DFT results

Crystal & System & Theory & Longest distance from F to its first shell of neighbours [Å] & Change in volume [%] \\
\hline
CF4 phase II & at 8 GPa & HSE06+D3 & 1.320 & -27.98 \\